Simulation summary

Q: What does HSE give for TiNb2B6 (R-3m)?
A: The bulk modulus B_0 is 299 GPa.

Task: estimate the GGA-PBEsol result for Sr2OTe (P4/nmm).
Answer: cell volume per atom 26.3 Å³ per atom